PdSiSe (space group Pca2_1, orthorhombic); HSE; calculated band gap 0.40 eV
NbZn13 (space group C2/m, monoclinic); r²SCAN; states at the Fermi level 0.16 per eV per atom
PuRhGa (space group P-62m, hexagonal); r²SCAN; states at the Fermi level 1.06 per eV per atom
NaCaVO4 (space group Cmcm, orthorhombic); r²SCAN; shear modulus 37.6 GPa; Young's modulus 97.5 GPa; Poisson ratio 0.30; density 3.05 g/cm³; hydrostatic bulk modulus 79.5 GPa; universal anisotropy index 0.72
CuScS2 (space group R3m); r²SCAN; hole mass (in the ab plane) 0.71 m_e; hole mass (along c) 0.89 m_e
HoCo3Cu2 (space group P6/mmm, hexagonal); r²SCAN; permittivity at 633 nm (ε1) -1.5; permittivity at 633 nm (ε2) 25
Y5RuSi2 (space group Pbam, orthorhombic); r²SCAN; field gradient Vzz (Ru) -14.4 ×10²¹ V/m²; field gradient's asymmetry (Ru) 0.52; quadrupole coupling size (Ru) 160 MHz; highest NQR line (Ru) 45.8 MHz; field gradient Vzz (Si) 1.65 ×10²¹ V/m²; field gradient's asymmetry (Si) 0.20
Lu3Ru2Pd (space group P4/mmm, tetragonal); r²SCAN; states at the Fermi level per eV per atom of its element (Lu 5d) 0.34; states at the Fermi level per eV per atom of its element (Lu 4f) 0.003; states at the Fermi level per eV per atom of its element (Ru 4d) 0.28; states at the Fermi level per eV per atom of its element (Pd 4d) 0.061
Mo(PO4)F (space group C2/m); r2SCAN+U; nearest neighbours (P–O) 1.52 Å; nearest neighbours (Mo–O) 1.95 Å; nearest neighbours (Mo–F) 2.05 Å
CrPd9Sb2 (space group P4/mmm, tetragonal); r²SCAN; states at the Fermi level 0.53 per eV per atom
Ba3AlN3 (space group P6_3/m, hexagonal); r²SCAN; field gradient Vzz (Ba) 20.4 ×10²¹ V/m²; field gradient's asymmetry (Ba) 0.13; quadrupole coupling size (Ba) 116 MHz; highest NQR line (Ba) 58.4 MHz; field gradient Vzz (Al) 7.01 ×10²¹ V/m²; field gradient's asymmetry (Al) 0.00
CsCl-type TlCl; r2SCAN+rVV10; shear modulus 13.3 GPa; Young's modulus 35.0 GPa; Poisson ratio 0.32; density 7.30 g/cm³; hydrostatic bulk modulus 31.9 GPa; universal anisotropy index 0.01 [experiment: shear modulus 9.3 GPa, Young's modulus 25 GPa, Poisson's ratio 0.33 (CsCl type, 300 K, Hill average from single-crystal constants, ultrasonic pulse), density 7.004 g/cm³ (cubic), bulk modulus 23.8 GPa]